Simulation summary

compound, case, method, remark, result
2H-phase WS2 (P63/mmc) with 12.5% substitution of V for W (dopant density 2.3×10²¹ cm⁻³), "bulk layered crystal, periodic array of neutral dopants, at the undoped r2SCAN+rVV10 lattice, no spin-orbit coupling", HSE06 on r2SCAN+rVV10 geometries, not checked against measurements, E_VBM − EF of the pure host at equal hole concentration with a homogeneous compensating background charge 0.773 eV
F-43m GaAs with [Ge_As] = 1.4×10²¹ cm⁻³ (6.25% of As sites), "periodic array of neutral dopants, at the undoped r2SCAN lattice, no spin-orbit coupling", HSE06 on r2SCAN geometries, not checked against measurements, E_VBM − EF of the pure host at equal hole concentration with a homogeneous compensating background charge 0.358 eV
"V-substituted 2H-WS2 (P63/mmc, 4.17% of W replaced, N_V = 7.7×10²⁰ cm⁻³)", "bulk layered crystal, periodic array of neutral dopants, at the undoped r2SCAN+rVV10 lattice, no spin-orbit coupling", HSE06 on r2SCAN+rVV10 geometries, not checked against measurements, E_VBM − EF of the pure host at equal hole concentration with a homogeneous compensating background charge 0.469 eV
"Be-doped InP (F-43m, 6.1×10²⁰ cm⁻³, 3.12% of In sites substituted)", "periodic array of neutral dopants, at the undoped r2SCAN+rVV10 lattice, no spin-orbit coupling", TASK on r2SCAN geometries, not checked against measurements, E_VBM − EF 0.176 eV; depth of the Fermi level below the CBM 1.989 eV
crystalline Si3Ge (P-4m2) with 2.5×10²⁰ cm⁻³ of B impurities at 0.694% Si-site occupancy, "ordered alloy, periodic array of neutral dopants, site beside 4 Si, at the undoped r2SCAN lattice, site symmetry -42m, no spin-orbit coupling", LAK on r2SCAN geometries, "not checked against measurements; another form is close in energy, and other methods may prefer it", E_VBM − EF of the pure host at equal hole concentration with a homogeneous compensating background charge 0.143 eV
InP (F-43m) with Cd on 3.7% of the In sites (7.3×10²⁰ cm⁻³), "periodic array of neutral dopants, at the undoped r2SCAN+rVV10 lattice, no spin-orbit coupling", LAK on r2SCAN geometries, not checked against measurements, E_VBM − EF of the pure host at equal hole concentration with a homogeneous compensating background charge 0.184 eV
"C-doped InAs (F-43m, 6.6×10²⁰ cm⁻³, 3.7% of As sites substituted)", "periodic array of neutral dopants, at the undoped r2SCAN+rVV10 lattice, no spin-orbit coupling", TASK on r2SCAN geometries, not checked against measurements, E_VBM − EF 0.197 eV; depth of the Fermi level below the CBM 0.722 eV
4H-SiC (space group P6₃mc) in which Al replaces 6.25% of the Si atoms (3.0×10²¹ cm⁻³), "periodic array of neutral dopants, site beside 4 C (hexagonal), at the undoped r2SCAN lattice, site symmetry 3m, no spin-orbit coupling", TASK on r2SCAN geometries, "not checked against measurements; another form is close in energy, and other methods may prefer it", E_VBM − EF of the pure host at equal hole concentration with a homogeneous compensating background charge 0.345 eV